DFT results

## LiSrCuF6 (P312)
r²SCAN results
net magnetization: 0.22 μB/atom

## Hf6CrRu5 (Immm)
r²SCAN results
net magnetization: 0.15 μB/atom

## V3MnRh6 (P2_1/m)
r²SCAN results
net magnetization: 0.00 μB/atom

## FeGaTeO6 (P-31c)
r²SCAN+U results
net magnetization: 0.00 μB/atom

## LaBi2O4Se (P4/mmm)
r²SCAN results
net magnetization: 0.12 μB/atom

## LiMnSnS4 (Imma)
r²SCAN results
net magnetization: 0.00 μB/atom

## Ti12Sb3Te (Pmmm)
r²SCAN results
net magnetization: 0.60 μB/atom

## Eu2Co(BO3)2 (C2/m)
r²SCAN+U results
net magnetization: 1.00 μB/atom

## YNi4Au (F-43m)
r²SCAN results
net magnetization: 0.23 μB/atom

## magnesium manganite (MgMn2O4) (P2_1)
r²SCAN+U results
net magnetization: 0.00 μB/atom
lab value: MgMn2O4 (phase not stated): saturation moment per atom = 0.029 μB (4.2 K, approximate)

## YNpCl6 (C2)
r²SCAN+rVV10 results
net magnetization: 0.50 μB/atom

## Rb2KVH6 (Fm-3m)
r²SCAN results
net magnetization: 0.20 μB/atom

## Na4In3NpS8 (R-3m)
r²SCAN results
net magnetization: 0.25 μB/atom

## Sr2Rh4SnSb3 (P-4m2)
r²SCAN results
net magnetization: 0.06 μB/atom

## Na2SrUTe4 (I-4m2)
r²SCAN+rVV10 results
net magnetization: 0.00 μB/atom

## NbCoIrZn (F-43m)
r²SCAN results
net magnetization: 0.00 μB/atom

## Sr4LaMn5O15 (C2/m)
r²SCAN+U results
net magnetization: 0.00 μB/atom

## LiLa2PtO6 (P21/c)
r²SCAN results
net magnetization: 0.10 μB/atom

## NH4VBP2O8(OH) (P2_1/c)
r²SCAN+U results
net magnetization: 0.00 μB/atom

## C16H14Cl2CuN4S2 (P2_1/c)
r²SCAN+rVV10 results
net magnetization: 0.03 μB/atom

## Ba3Ru2TaO9 (P6_3/mmc)
r²SCAN results
net magnetization: 0.07 μB/atom

## C6H6CoNO3P (P-1)
r²SCAN+rVV10 results
net magnetization: 0.00 μB/atom

## olivine-type Mn2SiSe4
r²SCAN results
net magnetization: 0.00 μB/atom

## MnAu5 (Cmmm)
r²SCAN results
net magnetization: 0.00 μB/atom

## Cs2PuI6 (Fm-3m)
r²SCAN+rVV10 results
net magnetization: 0.00 μB/atom

## Na3Ag3CuF8 (C2/m)
r²SCAN+U results
net magnetization: 0.07 μB/atom

## (NH4)2ReI6 (P4/mnc)
r²SCAN+rVV10 results
net magnetization: 0.00 μB/atom

## InVBr4 (C2/m)
r²SCAN+U+rVV10 results
net magnetization: 0.33 μB/atom

## Sc2HfRu3Ge3 (Amm2)
r²SCAN results
net magnetization: 0.00 μB/atom

## NaGdTeS (R3m)
r²SCAN+rVV10 results
net magnetization: 0.00 μB/atom

## Ti4RhIn3 (P4/mmm)
r²SCAN results
net magnetization: 0.00 μB/atom

## Rb2NiPd2O6 (C2/m)
r²SCAN+U results
net magnetization: 0.00 μB/atom